Task: estimate the HSE12s result for the (100) surface of Pt4CuSn (space group C2/m) (8.8 Å film) (remark: doubtful: it includes the strain energy of another functional's geometry).
Answer: surface energy per unit area 1.44 J/m2

Q: What does AM05 give for P substituting for Po in NaLiPo (space group P4/nmm) (1 in 8) (remark: doubtful: it includes the strain energy of another functional's geometry)?
A: The substitutional energy is 1.97 eV.

Q: What does HSE06 hybrid DFT give for the (101) face of Ni4 Rh1 (space group I4/m) (film 9.0 angstroms in thickness)?
A: The calculated band gap is 0.00 eV.

Task: estimate the SOGGA result for a neutral Co antisite on the Ru site in Co1 Mg1 Ru1 Si1 (space group F4̄3m) (32-atom supercell, elemental reference states).
Answer: E_f -0.12 eV

Task: estimate the r2SCAN meta-GGA result for a Ti atom occupying a Nb lattice site in C3 Hf2 Nb1 (space group P3̄m1) (1 of 4 replaced).
Answer: a-axis length 3.233 Å, unit cell dimension c 7.927 Å, average nearest-neighbor distance at the 6-coordinate dopant site 2.247 Å and per-atom volume change ΔV/V_0 -0.618 %

Task: estimate the HSE06 hybrid DFT result for Cl2 H2 Mn1 O1 (space group Pnma).
Answer: calculated band gap 4.93 eV

Q: What does r2SCAN meta-GGA give for the (0001) face of Ag1 Cu8 (space group R3̄) (film 6.3 angstroms in thickness)?
A: The surface energy per unit area is 1.60 J/m2.

Q: What does DFT (PBEsol) give for Ba2 Cu2 Se2 Te1 (space group P1̄) (remark: doubtful: it relaxed to a cell whose proportions differ from the given one's by over 8%)?
A: The hole effective mass (harmonic mean over directions) is 0.368 m_e.